With PBE+D3(BJ), we obtain for NbW3S8 (Pmm2) (-2.4% [001] uniaxial strain) a longest distance from S to its first shell of neighbours of 2.435 Å and a mean transverse strain of 0.402 %.